Simulation summary

zirconium disilicide [No. 63], Re_i migration, c < a < b setting
functional: r²SCAN
net atomic charge of Re from Bader analysis, lowest-energy state: -1.79 e
magnetic moment of the rhenium atom in the minimum-energy configuration: 0 μB
ΔV_rel (ground state): 21.3 Å^3
d_min(Re-Si) in the lowest-energy configuration: 2.32 Å
d_min(Re-Zr) in the lowest-energy configuration: 2.92 Å

substitutional Re on the Ir site in amorphous Ir45Ta55, mean across local environments, one per site
functional: r²SCAN
remark: a learned potential made the glass
q_Bader(Re): -0.56 e
Bader volume of Re: 17.8 Å^3
magnetic moment per Re atom: 0 μB
d_min(Re–X), X = any neighbouring atom: 2.62 Å

niobium trialuminide [No. 139], Re diffusing by the vacancy mechanism, Re substituting for Al together with an Al vacancy as the initial state, whose lowest-energy solute-vacancy complex places Re on an Nb site
functional: r²SCAN
Q_B(Re, TS) from Bader charge analysis: -2.52 e
μ(Re) at the transition state: 0 μB
relaxation volume at the saddle point: -1.5 Å^3
d_min(Re-Al) at the TS: 2.68 Å
d_min(Re-Nb) at the TS: 2.70 Å